compound  symmetry  system  theory  remark  result
tetragonal Ba<sub>2</sub>MgZn<sub>3</sub>Si<sub>4</sub>  P-4m2  -  BEEF-vdW  -  electronic DOS in a window of about ±0.4 eV centered on the Fermi energy 0.252 states/eV per atom
(11-20)-oriented rhombohedral MgYAu<sub>4</sub>Zn<sub>2</sub> surface  R-3m  6.7 Å thin film  DFT-PBEsol  -  surface energy γ 1.10 J/m^2
α-Li<sub>7</sub>VN<sub>4</sub>  -  neutral vanadium-on-Li antisite (next to 4 Li, 4 N and 2 V), supercell of 48 atoms  DFT-PBEsol  -  average outward displacement of the defect's nearest neighbors 0.008 Å; maximum atomic displacement in the host lattice 0.159 Å
(010)-oriented monoclinic V<sub>3</sub>Se<sub>4</sub> surface  C2/m  5.0 Å thin film  DFT-r2SCAN  not the ground state  electronic DOS in a window of about ±0.2 eV centered on the Fermi energy 0.327 states/eV per atom; spin polarization ratio near the Fermi energy -29.81 %; largest local magnetic moment (spin contribution) 2.221 Bohr magnetons
ScPt2Zn2Ga2  R-3m  -  HISS  -  electronic DOS in a window of about ±0.4 eV centered on the Fermi energy 0.331 states/eV per atom
La<sub>3</sub>Pt<sub>3</sub>P<sub>2</sub>  -  slab cut parallel to the (001) plane, ≈8-Å-thick layer with the outermost Pt substituted by Au, indices in the ordered crystal's lattice basis  DFT-PBEsol  -  WF 3.91 eV
B1 CrN  -  Si substitutional on Cr, 1 in every 16 substituted  DFT-HSE06  not the ground state; doubtful  M<sub>tot</sub> per cell 44.41 Bohr magnetons
tetragonal La<sub>2</sub>Ir<sub>4</sub>InAs<sub>3</sub>  P-4m2  Ge substitutional on As (8-fold site), 1 in every 12 substituted  DFT-r2SCAN  -  unit-cell edge length a 4.199 Å; c 10.94 Å; average distance from the impurity site to the 8 nearest atoms 2.810 Å; relative variation of the volume per atom -0.059 %
tetragonal Sr<sub>2</sub>NiPt<sub>3</sub>SiGe<sub>3</sub>  P-4m2  -  MACE-MPA-0 (machine-learned potential)  -  mixing enthalpy with respect to P-4m2 Sr<sub>2</sub>NiPt<sub>3</sub>Si<sub>4</sub> and P-4m2 Sr<sub>2</sub>NiPt<sub>3</sub>Ge<sub>4</sub> 6.527 meV atom⁻¹
(11-20)-oriented rhombohedral Ga<sub>3</sub>Al<sub>2</sub>N<sub>3</sub>P<sub>2</sub> surface  R3m  6.8 Å thin film  DFT-r2SCAN  -  electron affinity 3.96 eV
KAuC2  P4/mmm  -  DFT-PBEsol  -  volume per atom 23.2 Å³ per atom
(100)-oriented orthorhombic Rb<sub>2</sub>KOCl surface  Cmcm  8.2 Å thin film  r²SCAN+D4  -  ionization potential 1.69 eV
orthorhombic Sc<sub>3</sub>Ni<sub>4</sub>Ge<sub>4</sub>  Immm  neutral Sc vacancy (6-fold site), 33-atom cell, chemical potentials of the pure elements  r²SCAN+rVV10  -  E<sub>f</sub> 3.51 eV
(110)-oriented tetragonal Ni<sub>3</sub>AgAl<sub>4</sub> surface  P4/mmm  8.1 Å thin film  DFT-PBEsol  -  surface energy γ 1.61 J/m^2
monoclinic Nb<sub>2</sub>Se  C2/m  -  DFT-HSE06  -  calculated electronic band gap 0.00 eV
cubic HfMn<sub>4</sub>In  F-43m  neutral In-on-Hf antisite, supercell of 24 atoms  DFT-r2SCAN  doubtful  M<sub>tot</sub> per cell 55.06 Bohr magnetons
(11-20)-oriented trigonal Ba<sub>2</sub>H<sub>3</sub>I surface  P-3m1  6.7 Å thin film  DFT-PBEsol  -  calculated lowest direct bandgap 2.591 eV
(101)-oriented tetragonal CaNi<sub>2</sub>Cu<sub>4</sub> surface  I4/mmm  11.3 Å thin film  DFT-HSE06  -  calculated electronic band gap 0.00 eV
hexagonal Co<sub>12</sub>HfTiSi<sub>8</sub>  P-6m2  -  r²SCAN+rVV10  -  calculated electronic band gap 0.00 eV
Hf2TiGe2  C2/m  -  DFT-r2SCAN  -  volume per atom 18.2 Å³ per atom
trigonal Hf<sub>2</sub>TaS<sub>4</sub>Te<sub>2</sub>  P3m1  Nb substitutional on Ta, 1 in every 4 substituted  HSE06+D3(BJ)  -  electronic DOS in a window of about ±0.4 eV centered on the Fermi energy 0.310 states/eV per atom
tetragonal Ba<sub>2</sub>LaCo<sub>2</sub>TaO<sub>8</sub>  P4/mmm  neutral O vacancy (next to 2 Co), supercell of 28 atoms  vdW-DF2  -  electronic DOS in a window of about ±0.4 eV centered on the Fermi energy 0.446 states/eV per atom; spin polarization ratio near the Fermi energy -68.42 %; M<sub>tot</sub> per cell 7.625 Bohr magnetons; largest local magnetic moment (spin contribution) 1.905 Bohr magnetons
hexagonal Ga<sub>3</sub>AlSe<sub>4</sub>  P6<sub>3</sub>mc  neutral Se vacancy (site 3 of 4), 48-atom cell, chemical potentials of the pure elements  optB88-vdW  doubtful: it includes the strain energy of another functional's geometry  E<sub>f</sub> 2.55 eV
(010)-oriented monoclinic Mo<sub>2</sub>N<sub>3</sub> surface  Cm  4.3 Å thin film  DFT-r2SCAN  -  nearest-neighbor distance averaged over all atoms 1.914 Å; geometric slab thickness excluding atomic radii 2.745 Å; min. internuclear distance 1.835 Å
cubic MgCd<sub>3</sub>Se<sub>4</sub>  P-43m  As substitutional on Se, 1 in every 16 substituted  PET-OMat-S (machine-learned potential)  -  substitutional energy 1.85 eV
orthorhombic CaPd<sub>3</sub>Si<sub>2</sub>  Imm2  Ge substitutional on Si (site 2 of 2), 1 in every 12 substituted  DFT-r2SCAN  -  substitutional energy 0.32 eV
(110)-oriented orthorhombic Ga<sub>2</sub>NP surface  Pmc2<sub>1</sub>  6.1 Å thin film  DFT-HSE06  -  calculated lowest direct bandgap 2.811 eV
Hf3Ge3N8  C2  Si substituting for Ge (site 1 of 2), 1 in 6  AM05  doubtful: it includes the strain energy of another functional's geometry  substitutional energy -1.82 eV
orthorhombic RbFeS<sub>2</sub>  Immm  Ni substitutional on Fe, 1 in every 8 substituted  DFT-PBEsol  -  substitutional energy 0.95 eV
tetragonal Rb<sub>2</sub>AsOF<sub>5</sub>  I4mm  -  DFT-HSE06  -  unit-cell edge length a 5.980 Å; c 9.218 Å; ρ<sub>calc</sub> 3.595 g/cm^3; nearest-neighbor distance averaged over all atoms 2.042 Å; min. internuclear distance 1.654 Å
trigonal BaScIrO<sub>6</sub>  P312  neutral Sc self-interstitial, 27-atom cell, chemical potentials of the pure elements  DFT-r2SCAN  doubtful  E<sub>f</sub> -9.36 eV
Zr3S5Se  P1  Br substituting for Se, 1 in 4  r²SCAN+D3(BJ)  doubtful  substitutional energy -0.44 eV